Calculated properties

When the reaction O-AlMeCl* + H2O → O-AlCl(OH)* + CH4 (co-reactant's ligand exchange; following O-H* + AlMe2Cl → O-AlMeCl* + CH4; the grafted Al is bonded to two O and one OH of the surface) on hydroxylated monoclinic ZrO₂(001), with 7.5 bridging OH per nm² (A_cell = 1.07 nm²) is calculated with HSE06-D3(BJ)//r²SCAN+rVV10, the calculated E_LUMO − E_HOMO of the thin slab before the step (surface states counted) is 4.61 eV, the energy of the slab's highest occupied state with respect to vacuum prior to reaction is -7.41 eV, the vacuum-aligned lowest empty level of the slab before the surface reaction is -2.80 eV, the calculated band gap E_g of the thin slab with surface states at the transition-state geometry is 4.47 eV, the calculated thin-slab band gap including surface states after the reaction and removal of any gaseous product is 5.23 eV and the post-reaction HOMO level of the slab relative to E_vac (any gaseous by-product removed) is -8.03 eV.

When a vacuum-separated HfO₂ (011) slab containing 8 cation planes and constructed from the non-centrosymmetric orthorhombic structure (space group Pca2_1) (polarization along c, H₂O adsorbed on both sides, 5 per side per 37 Å² surface cell) is calculated with PBEsol on r²SCAN+rVV10 geometries (remark: the same calculation in r2SCAN+rVV10 missed its lab check; includes the effect of the field from its faces' net charge; the bare film is only metastable), the average adsorption energy E_ads per H₂O molecule, referenced to the clean slab (negative if favourable) is -1.157 eV.

We ran PBEsol on r²SCAN+rVV10 geometries on a perovskite SrZrO₃ supercell of 8 formula units with 1 Zr replaced by In and another 1 by Nb (stress-free P1̄ structure, most stable ordering found, pseudocubic frame with a ≤ b ≤ c) (remark: not checked against measurements) and found that its average a-axis dynamical effective charge of strontium is 2.46 e, its mean Born effective charge Z*_bb of Sr is 2.51 e, its mean cc component of the Born effective charge tensor of Sr is 2.55 e, its average a-axis dynamical effective charge of zirconium is 5.94 e, its mean Born effective charge Z*_bb of Zr is 5.92 e and its mean cc component of the Born effective charge tensor of Zr is 5.92 e.

When gaseous W(CO)4(CNMe) (name: tetracarbonyl(methyl isocyanide)tungsten) is calculated with binary-encounter-Bethe (BEB) theory on G0W0 levels//ωB97X-D3(BJ) (remark: not checked against measurements), the maximum total electron-impact ionization cross section is 26.2 Å² and the electron energy at which the ionization cross section peaks is 80 eV.

We ran DFT (r2SCAN) on Mg on Si's site next to interstitial C in 4H-SiC in P63mc (in its lowest form at each charge) (remark: not checked against measurements) and found that its charge-state transition level (-/2-) referenced to the VBM is 2.08 eV, its pressure coefficient of ε(-1/-2) − E_V is 4 meV/GPa and its d[E_C − ε(-1/-2)]/dP is -1 meV/GPa.

We ran DFT (r2SCAN) on the complex formed by Si incorporated on the Al sublattice and C incorporated on the O sublattice in sapphire (Al₂O₃) (in the q = -3 charge state) (remark: such values missed their lab check, which had only other elements) and found that its Al 2p binding energy shift relative to defect-free bulk in the initial-state approximation (single atom 2.4 Å from the defect centre) is -2.31 eV, its Al 2p binding energy shift relative to defect-free bulk in the initial-state approximation (single atom 2.5 Å from the defect centre) is -2.06 eV, its Al 2p binding energy shift relative to defect-free bulk in the initial-state approximation (single atom 2.7 Å from the defect centre) is -1.97 eV, its Al 2p binding energy shift relative to defect-free bulk in the initial-state approximation (single atom 3.0 Å from the defect centre) is -1.38 eV and its Al 2p binding energy shift relative to defect-free bulk in the initial-state approximation (single atom 3.2 Å from the defect centre) is -1.73 eV.

We ran hybrid DFT (HSE06) on the complex formed by Sn incorporated on the Si sublattice and Al incorporated on the Si sublattice in alpha-quartz SiO₂ in P3₂21 (charge 0, spin 1/2, about C1 symmetry, nucleus: O with 1 Si at 1.59 Å and 1 Al at 1.69 Å, 2.67 Å from the atom with the most spin) (remark: HSE06, which gave the structure, may spread the hole too far) and found that its isotropic ¹⁷O hyperfine constant A_iso is -1.85 MHz, its ¹⁷O anisotropic hfi parameter (A∥ − a)/2 is -7.76 MHz, its quadrupolar coupling constant χ of oxygen-17 is -3.55 MHz, its asymmetry parameter η is 0.42, its Voronoi spin population of the atom is 0.043 electrons and its N_s↑ − N_s↓ in the atom's PAW sphere is 0.001 electrons.

We ran ωB97X-D3(BJ) on the reactant-complex minimum on the gas-phase potential energy surface for the protolysis AlCl₃ + CH₃C(O)OH → Al(CH₃C(O)O)Cl₂ + HCl (multiplicity: singlet) and found that its H–Cl distance (bond formed in the reaction) is 2.03 Å and its Mayer bond order of the H–Cl bond formed in the reaction is 0.18.

We ran LAK ΔSCF on r²SCAN geometries on an O atom (neighbours Zn at 1.94 Å (which has 4 O), Zn at 2.02 Å (4 O), In at 2.17 Å (6 O), In at 2.47 Å (4 O); 3.9 Å from the defect) at an O vacancy holding one H (charge -1; as H on metal; the missing O was bonded to 1 In and 2 Zn; nearest metals Zn at 1.7 Å, In at 1.9 Å, Zn at 2.0 Å, Zn at 3.1 Å and Zn at 3.4 Å) in amorphous In-Zn-O with In:Zn = 1:1 (remark: not checked against measurements; a learned potential made the glass; it may ionize in a larger cell; metals trap two of the electrons, and in HSE06 such forms are almost never as stable as charge +1; without the cell's charged background, about 0.2 eV higher per unit of positive charge) and found that its oxygen 1s core-level binding energy minus its mean value in the film without defects is -0.46 eV.

When a free-standing 0.69 nm thick (100) film of NbAs in I41md (4 atomic layers, 300 K, current along [001]) is calculated with DFT (r2SCAN) (remark: not checked against measurements; magnetic here, unlike the bulk, perhaps spuriously; functionals differ widely on its moments; another spin state competes), the ballistic conductance per unit width at E − E_F = -0.2 eV is 1.42 G₀/nm, the ballistic conductance per unit width at E − E_F = -0.1 eV is 1.40 G₀/nm, the ballistic conductance per unit width at E − E_F = +0.1 eV is 2.08 G₀/nm and the ballistic conductance per unit width at E − E_F = +0.2 eV is 2.37 G₀/nm.

We ran transition-state theory on r²SCAN+rVV10 on the reaction Si-C + HCl → Si-Cl + H-C of one molecule with one Si-C bond in amorphous Si₄₀O₄₀N₁₈C₁₀H₁₄ cell representing SiOCN with 11 at.% H (one representative site, d(Si–C) = 1.88 Å, attacked Si bound to 2 O + 2 C, leaving C to 2 H + 2 Si, ∠Si–C–X = 106°, 107°, 120°) (remark: not checked against measurements; the glass is a bond-switching model; no tunnelling or back reaction) and found that its log₁₀ A (pre-exponential factor A in s⁻¹, with zero-point correction, 900 °C) is 12.8.

We ran a mean-field microkinetic model on RPBE//rev-vdW-DF2 (worse than guessing on published processes) on thermal ALD of NiAl on Al-terminated NiAl(100) from Ni(dmap)2, then Al(N(CH3)2)3, then H2 (doses: 10 Pa for 2 s then 100 Pa for 10 s then 100 Pa for 10 s, with 5 s purges, dmap: 1-dimethylamino-2-propoxide) (remark: this model missed its lab check; growth from the precursor alone may be false; the precursor already loosens a ligand as it lands; the model has no sink for the precursor's carbon, so any that stays limits growth; saturation is unsure, as dense layers rebuild the surface; self-limited growth, with solid C favoured; not yet steady) and found that its net Al gain per ALD cycle at a substrate temperature of 100 °C is 1.2 atoms/nm² and its net Ni gain per ALD cycle at a substrate temperature of 100 °C is 1.3 atoms/nm².